Calculations on cubic ZrN (under +4.5% shear between [001] and [110]) with r2SCAN yield a mean NN distance of 2.293 Å, a minimum first-shell coordination distance d_min of N of 2.293 Å and a distance from nitrogen to the furthest atom in its first coordination sphere of 2.294 Å.
Calculations on orthorhombic HfNb2 (Cmcm, #63) (keeping the TiNb2 lattice) with r2SCAN yield a mean NN distance of 2.665 Å and an average distance from the Hf site to its 14 nearest neighbors of 3.050 Å.
Calculations on hexagonal KAlSi (P-6m2, #187) with r2SCAN (remark: doubtful: two programs disagree under PBEsol) yield a mean NN distance of 2.852 Å, a lattice parameter a of 4.224 Å and an average distance from the Al site to its 3 nearest neighbors of 2.439 Å.
With r2SCAN, we obtain for tetragonal Ag3Pt4Zn (I4/mmm, #139) (keeping the Mg3Pt4Zn lattice) a mean NN distance of 2.693 Å and an average distance from the Ag site to its 12 nearest neighbors of 2.799 Å.
Calculations on trigonal AgInRuH6 (P312, #149) (keeping the KInRuH6 lattice) with PBEsol (remark: doubtful: a control may not isolate what it is meant to, or may not be quite as described) yield a mean NN distance of 1.862 Å and an average distance from the Ag site to its 6 nearest neighbors of 2.391 Å.
Calculations on orthorhombic HRhS2 (Pmn2_1, #31) (biaxially strained by +2% in the (010) plane, cell otherwise fixed) with HSE06+D3 yield a mean NN distance of 1.854 Å, a minimum first-shell coordination distance d_min of Rh of 2.367 Å and a distance from rhodium to the furthest atom in its first coordination sphere of 2.415 Å.
With r2SCAN, we obtain for ZrMo2C (Cmmm) (on the lattice of ZrTa2C) a mean NN distance of 2.205 Å and an average distance from the Mo site to its 2 nearest neighbors of 2.134 Å.
With HSE06, we obtain for monoclinic Ga2S3 (Cc, #9) (-1.5% strain along the [010] axis, no transverse cell relaxation) a mean NN distance of 2.246 Å, a minimum first-shell coordination distance d_min of Ga of 2.200 Å and a distance from gallium to the furthest atom in its first coordination sphere of 2.332 Å.
Calculations on orthorhombic Ga2AlBP4 (Amm2, #38) (-4.5% strain along the [010] axis, no transverse cell relaxation) with r2SCAN yield a mean NN distance of 2.145 Å, a minimum first-shell coordination distance d_min of Ga of 2.245 Å and a distance from gallium to the furthest atom in its first coordination sphere of 2.346 Å.
With r2SCAN, we obtain for CuAu-ordered GaAlAs2 (P-4m2) (-2.25% biaxial strain in the (100) plane, other dimensions held) a mean NN distance of 2.412 Å, a minimum first-shell coordination distance d_min of As of 2.410 Å and a distance from arsenic to the furthest atom in its first coordination sphere of 2.430 Å.
With r2SCAN, we obtain for tetragonal Ti2N2O (I4/mmm, #139) (keeping the Hf2N2O lattice) a mean NN distance of 2.011 Å and an average distance from the Ti site to its 5 nearest neighbors of 2.095 Å.
With r2SCAN, we obtain for ZnSiN2 (I-42d) (+2% biaxial strain in the (110) plane, other dimensions held) a mean NN distance of 1.836 Å, a minimum first-shell coordination distance d_min of Si of 1.762 Å and a distance from silicon to the furthest atom in its first coordination sphere of 1.768 Å.
Calculations on tetragonal Hf5In (P4/mmm, #123) (keeping the Nb5In lattice) with r2SCAN yield a mean NN distance of 2.882 Å and an average distance from the Hf site to its 14 nearest neighbors of 3.082 Å.
Calculations on rhombohedral Ga5PAs3Sb (R3m, #160) (keeping the In5PAs3Sb lattice) with r2SCAN yield a mean NN distance of 2.621 Å and an average distance from the Ga site to its 4 nearest neighbors of 2.669 Å.
Calculations on orthorhombic ZrGe2C3 (Imm2, #44) (keeping the ZrSi2C3 lattice) with r2SCAN yield a mean NN distance of 1.950 Å and an average distance from the Ge site to its 4 nearest neighbors of 1.929 Å.
Calculations on α-AgGaO2 (under +3% shear between [11-20] and [0001]) with HSE06 yield a mean NN distance of 2.021 Å, a minimum first-shell coordination distance d_min of Ga of 1.996 Å and a distance from gallium to the furthest atom in its first coordination sphere of 1.999 Å.